First-principles data

orthorhombic La2CN3Cl in Cmmm, no. 65, Te substitutional on Cl, 1 in 4 / DFT (r2SCAN) / theoretical ε(lowest unoccupied) − ε(highest occupied): 0.000 eV
monoclinic CaLaFeSnO6 in Pc, no. 7, Cl substitutional on O (site 6 of 6), 1 in 24 / hybrid DFT (HSE06) (remark: not the ground state) / theoretical ε(lowest unoccupied) − ε(highest occupied): 1.495 eV / total magnetic moment per cell: 19 μ_B / maximum local spin moment: 4.183 μ_B
monoclinic ZrSn2SSe5 in Cm, no. 8, N substitutional on S, 25% N / DFT (LDA) / theoretical ε(lowest unoccupied) − ε(highest occupied): 0.000 eV
trigonal InGa4BP6 in P3m1, no. 156, neutral P antisite on the Ga site (site 3 of 4), 48-atom cell / DFT-PBEsol / theoretical ε(lowest unoccupied) − ε(highest occupied): 0.000 eV
trigonal InAl3B2P6 in P3m1, no. 156, Pb substitutional on Al (site 1 of 3), 1 in 9 / WC / theoretical ε(lowest unoccupied) − ε(highest occupied): 0.000 eV
tetragonal BaCe2ZnS5 in I4/mcm, no. 140 / hybrid DFT (HSE06) / theoretical ε(lowest unoccupied) − ε(highest occupied): 1.593 eV / maximum local spin moment: 0.976 μ_B
monoclinic Sn3Ge3Se5Te in Cm, no. 8 / AM05 / theoretical ε(lowest unoccupied) − ε(highest occupied): 0.152 eV
Hf3S4Se2, Y substitutional on Hf in a sheet, 1 in 12 / hybrid DFT (HSE06) / theoretical ε(lowest unoccupied) − ε(highest occupied): 0.000 eV
cubic Ba2CrNbO6 in Fm-3m, no. 225, neutral O vacancy, 40-atom cell / HSEsol (remark: not the ground state) / theoretical ε(lowest unoccupied) − ε(highest occupied): 0.253 eV / total magnetic moment per cell: 12 μ_B / maximum local spin moment: 3.061 μ_B
tetragonal ordered InAs0.75Sb0.25 in I-42m, no. 121, Sn substitutional on As (site 2 of 2), 1 in 12 / hybrid DFT (HSE06) / theoretical ε(lowest unoccupied) − ε(highest occupied): 0.000 eV / maximum local spin moment: 0.206 μ_B
monoclinic LiO2 in P21/c, no. 14, F substitutional on O (4-fold site), 1 in 32 / DFT-PBEsol (remark: doubtful: the cell isn't fully relaxed) / theoretical ε(lowest unoccupied) − ε(highest occupied): 0.000 eV
monoclinic ordered In0.625Ga0.375P in Cm, no. 8, Zn substitutional on In (site 3 of 5), 1 in 15 / DFT-PBEsol / theoretical ε(lowest unoccupied) − ε(highest occupied): 0.000 eV
rhombohedral Mg3MoO6 in R3, no. 146, Li substitutional on Mg (site 1 of 3), 1 in 21 / DD-r²SCANH / theoretical ε(lowest unoccupied) − ε(highest occupied): 0.000 eV / total magnetic moment per cell: 1 μ_B / maximum local spin moment: 0.248 μ_B
trigonal In5AlP2As4 in P3m1, no. 156, Ti substitutional on In (site 2 of 5), 5% Ti / hybrid DFT (HSE06) / theoretical ε(lowest unoccupied) − ε(highest occupied): 0.972 eV / total magnetic moment per cell: 1 μ_B / maximum local spin moment: 0.882 μ_B
tetragonal ordered Sn0.875Ge0.125O in P4mm, no. 99 / SOGGA / theoretical ε(lowest unoccupied) − ε(highest occupied): 0.000 eV
ilmenite-type CdSnO3, vanadium substitutional on Sn, 1 in 8 / hybrid DFT (HSE06) / theoretical ε(lowest unoccupied) − ε(highest occupied): 1.808 eV / total magnetic moment per cell: 1 μ_B / maximum local spin moment: 0.858 μ_B
monoclinic In7P2Sb5 in Cm, no. 8 / hybrid DFT (HSE06) / theoretical ε(lowest unoccupied) − ε(highest occupied): 0.017 eV
Cd7HgSe7Te in Cm / DFT (LDA) / theoretical ε(lowest unoccupied) − ε(highest occupied): 0.038 eV
SrTa2V2O11 in Cm, Re substituting for Ta (site 2 of 2), 1 in 4 / HISS / theoretical ε(lowest unoccupied) − ε(highest occupied): 1.789 eV / total magnetic moment per cell: 2 μ_B / maximum local spin moment: 1.015 μ_B
monoclinic Ga2AlAs2Sb in Pm, no. 6, neutral As vacancy (site 2 of 4), 24-atom cell / SCAN (remark: doubtful: the moment doesn't fit the electron count, so bands are partly filled on this k-mesh) / theoretical ε(lowest unoccupied) − ε(highest occupied): 0.000 eV
AgInSe2 in R-3m / HSEsol / theoretical ε(lowest unoccupied) − ε(highest occupied): 0.096 eV
tetragonal ordered Ge0.4Si0.6 in I-4m2, no. 119, neutral Si vacancy (site 3 of 3), 30-atom cell / DFT-PBEsol / theoretical ε(lowest unoccupied) − ε(highest occupied): 0.000 eV
rhombohedral CsRb2YI6 in R3, no. 146, Se substitutional on I (site 1 of 2), 1 in 18 / RS-DDH / theoretical ε(lowest unoccupied) − ε(highest occupied): 3.284 eV / total magnetic moment per cell: 1 μ_B / maximum local spin moment: 0.571 μ_B
monoclinic YSc4GaN6 in P2/m, no. 10, neutral N vacancy (site 3 of 4), 24-atom cell / optB88-vdW / theoretical ε(lowest unoccupied) − ε(highest occupied): 0.000 eV
hexagonal La3NiAlS7 in P63, no. 173, Bi substitutional on Ni, 1 in 4 / hybrid DFT (HSE06) (remark: not the ground state) / theoretical ε(lowest unoccupied) − ε(highest occupied): 1.559 eV / total magnetic moment per cell: 5 μ_B / maximum local spin moment: 1.533 μ_B
monoclinic NiSb7Te6 in C2/m, no. 12, close pair / hybrid DFT (HSE06) / theoretical ε(lowest unoccupied) − ε(highest occupied): 0.000 eV
stannite-type Cu2HgSnTe4, vanadium substitutional on Hg, 1 in 4 / r²SCANh (remark: doubtful: the moment doesn't fit the electron count, so bands are partly filled on this k-mesh) / theoretical ε(lowest unoccupied) − ε(highest occupied): 0.000 eV / total magnetic moment per cell: 2.5 μ_B / maximum local spin moment: 2.517 μ_B
antifluorite Mg2Ge, Ga substitutional on Mg, 1 in 16 / MS2 / theoretical ε(lowest unoccupied) − ε(highest occupied): 0.000 eV
trigonal W3MoS5Te3 in P3m1, no. 156, neutral Mo antisite on the W site (site 2 of 3), 36-atom cell / HISS / theoretical ε(lowest unoccupied) − ε(highest occupied): 0.040 eV
trigonal NaLiBe2P2 in P-3m1, no. 164, neutral Na vacancy, 54-atom cell / hybrid DFT (HSE06) / theoretical ε(lowest unoccupied) − ε(highest occupied): 0.000 eV
antiperovskite Ba3SnO in Pm-3m, no. 221, Se substitutional on O, 1 in 8 / HISS / theoretical ε(lowest unoccupied) − ε(highest occupied): 0.000 eV
rhombohedral GeSi13 in R3, no. 146, neutral native Si interstitial, 28-atom cell / DFT-PBEsol / theoretical ε(lowest unoccupied) − ε(highest occupied): 0.000 eV